Computed values

compound; space group; functional; net magnetic moment μ [μB/atom]
LiSrAlSb2; P3m1, #156; r2SCAN+rVV10; 0.00
La2O2I; P4/nmm, #129; r2SCAN+rVV10; 0.00
Ca2Co15Ni2; R-3m, #166; DFT-PBE; 1.33
Co3NiH; Pm-3m, #221; DFT-PBEsol; 1.01
1T-HfSe2; P-3m1; r2SCAN+D3; 0.00
FrCsTe; Pnma, #62; r2SCAN+rVV10; 0.00
TlF2; P4/mmm; DFT-HSE06; 0.00
Ba3InO4Cl; P-43m, #215; r2SCANh; 0.00